Computed values

CoCu in R-3m, rhombohedral, (11-20) facet, 3.7 Å thick film by HSE06 -> electronic density of states near the Fermi level (within about 0.2 eV) 0.234 states/eV per atom, maximum site-projected spin moment 2.151 μB
Sc₂ZrN₃ in P-3m1, trigonal by PBEsol -> electronic density of states near the Fermi level (within about 0.2 eV) 0.172 states/eV per atom, G_Hill 174.2 GPa, Young's modulus (Voigt–Reuss–Hill average) 417.4 GPa, C11 463.3 GPa, C12 112.6 GPa, C13 118.4 GPa
CaMgNi2In4 in Amm2 by r2SCAN+rVV10 -> electronic density of states near the Fermi level (within about 0.2 eV) 0.398 states/eV per atom
Mo₂PtPd₆ in C2/m, monoclinic, (001) facet, 11.6 Å thick film by WC -> electronic density of states near the Fermi level (within about 0.2 eV) 1.157 states/eV per atom
CaCuAl in Pnma, orthorhombic, (100) facet, 14.0 Å thick film by r2SCAN -> electronic density of states near the Fermi level (within about 0.2 eV) 0.402 states/eV per atom
InGeTe₃ in P2₁/m, monoclinic by r2SCAN+D3(BJ)+SOC -> electronic density of states near the Fermi level (within about 0.2 eV) 0.337 states/eV per atom
In₂GaP₂As in P-3m1, trigonal, (11-20) facet, 9.5 Å thick film by HSEsol -> electronic density of states near the Fermi level (within about 0.2 eV) 0.233 states/eV per atom
Ca2Mg2Cu in R-3m, (11-20) surface, 10.4 Å film by BLYP -> electronic density of states near the Fermi level (within about 0.2 eV) 0.854 states/eV per atom
NbVC in C2/m, monoclinic, (010) facet, 7.5 Å thick film by HISS -> electronic density of states near the Fermi level (within about 0.2 eV) 0.422 states/eV per atom
MgNi₂Ga, (110)-oriented slab, ~8 Å thick by PBEsol (remark: doubtful) -> electronic density of states near the Fermi level (within about 0.2 eV) 0.487 states/eV per atom
L12 TaRh3 in Pm-3m, (111) surface, 13.3 Å film by HISS -> electronic density of states near the Fermi level (within about 0.2 eV) 0.535 states/eV per atom
Ti₅Co₄Al in P4/mmm, tetragonal, (101) facet, 8.5 Å thick film by r2SCAN (remark: doubtful) -> electronic density of states near the Fermi level (within about 0.2 eV) 0.636 states/eV per atom, spin polarisation in the vicinity of the Fermi level 29.26 %, maximum site-projected spin moment 1.440 μB